Simulation summary

Crystal, Space group, Case, Method, Theoretical gap between filled and empty levels [eV]
ordered In0.4Ga0.6P0.2Sb0.8, Cm, "neutral vacancy on the Sb sublattice (next to 3 Ga and 1 In), 30-atom cell", DFT (LDA), 0.000